Simulation summary

[r2SCAN+rVV10] dehydrated amorphous SiO2 with strained, exposed Si sites and 1.4 free OH/nm², surface O atom (bonded to 2 Si; 1.6 Å below the surface's top heavy atom; one of 17 alike) (remark: one small patch, and a learned potential made the glass; the surface is metastable, as it has a lower form): length of the shortest oxygen–silicon bond = 1.67 Å, longest O–Si bond length = 1.69 Å
[PBE0-D3(BJ)//ωB97X-D3(BJ)] gas-phase electron–PH2Br collision process yielding the PHBr⁺ fragment ion, a neutral H atom and 2 free electrons (remark: not checked against measurements): minimum energy thermochemically required for the reaction at 0 K = 12.16 eV
[rev-vdW-DF2] Ru(PF3)2_ads on ruthenium (0001) (remark: this method missed its lab check): formation energy ΔE_f with respect to solid ruthenium and gaseous HF, PH3 and H2 = -4.45 eV
[r2SCAN+rVV10] cubic zinc-blende AlN with 20.8% of the cations substituted by Sc, no applied stress, one SQS realization with cell contents Al38Sc10N48: cell volume per cation = 22.31 Å3
[HSE06] ZrO2 in the tetragonal P42/nmc phase with 6.25% carbon substitution on the cation sublattice, no applied stress, one SQS realization with cell contents Zr30C2O64 (remark: not checked against measurements; the tetragonal cell is distorted, and is tetragonal only on average): computed band-gap energy (counting any defect levels) = 5.64 eV
[B2GP-PLYP-D3(BJ)//ωB97X-D3(BJ)] the gas-phase dissociative ionization e⁻ + CHF2CN → CF2CN + H⁺ + 2 e⁻, parent molecule: difluoroacetonitrile (remark: this method's mean absolute error is over its lab check's limit): minimum energy thermochemically required for the reaction at 0 K = 17.63 eV
[ωB97M-V/SMD//B3LYP-D4] aqueous Si–O cleavage reaction between F⁻ and SiF3-OGe(OH)3 (a molecular model of the oxide of SiGe), associative pathway, 3 additional explicit waters, etchant concentration 1 mol/L (remark: this method missed its lab check; the change with temperature is unreliable): maximum Gibbs energy rise from the reactants or any minimum to a later transition state at 80 °C = 43.0 kJ/mol, per-bond log10 TST rate (rate in s⁻¹) for 1 M etchant at T = 80 °C = 6.5
[PBEsol ΔSCF on r2SCAN+rVV10 geometries] bare Si(100) p(2×2) surface with tilted dimers, C atom (bonded to 3 H and Si; one of 3 alike) of intact adsorbed SiMe3Cl, adsorption density 0.85 nm⁻² (remark: its lab check passed, but had no case like this; at best metastable, as a reacted form is lower): C 1s BE (vs. E_vac of the adsorbate-free surface, one-point calibration to experiment) = 289.83 eV
[r2SCAN] O at an interstitial site in amorphous In-Ga-Zn oxide (In:Ga:Zn = 3:1:1 at. ratio), site whose relaxed q = 0 state is a peroxy group, bonds in Å: first O to Ga 1.89 and In 2.23, second O to Zn 2.03 and In 2.24 (remark: a learned potential made the glass; not checked against measurements, and a related check on crystals missed; the RPA puts such levels lower in energy; one site in one model): charge-state transition level (0/2−) under the CBM = 0.40 eV
[DD-RSH-CAM] zinc oxide, Cu interstitial (Cu_i): nearest-neighbour distance d_NN of Cu (neighbour: O), charge +2 = 1.96 Å, nearest-neighbour distance d_NN of Cu (neighbour: O), charge +1 = 1.79 Å
[LC-ωPBE-D3(BJ)/SMD//B3LYP-D4] aqueous cleavage of the Hf-O bond of Hf(OH)3-OTi(OH)3 (a cluster model of doped or mixed HfO2) by water, model with 3 extra explicit waters, bond hydrolysis in pure water (remark: this method missed its lab check; the change with temperature is unreliable; the metal has fewer neighbors than in many solids, so may react far more easily than its film; the metal may hold too few waters; ωB97M-V's barriers on metals are below measured ones; forms with a further bridge, which can be much lower, were left out): log10 of the per-bond transition state theory rate in s⁻¹ at 80 °C in pure H2O = 1.6, log10 of the per-bond transition state theory rate in s⁻¹ at 160 °C in pure H2O = 3.4
[transition-state theory on rev-vdW-DF2//r2SCAN+rVV10] amorphous Si3N4 with 4.3 NH2 and 4.3 NH per nm², carrying the product of Mo(CO)6 → Mo(CO)5* + CO, H2 adsorbed, 1.16 nm² surface unit cell (remark: not checked against measurements; one patch of a glass that a learned potential made; the slab has a lower form): Arrhenius E_des for intact molecular desorption at 250 °C = 0.01 eV, lg(k_des/s⁻¹), molecular desorption, T = 150 °C = 12.7, lg(k_des/s⁻¹), molecular desorption, T = 250 °C = 12.8, lg(k_des/s⁻¹), molecular desorption, T = 350 °C = 12.8, lg(k_des/s⁻¹), molecular desorption, T = 450 °C = 12.7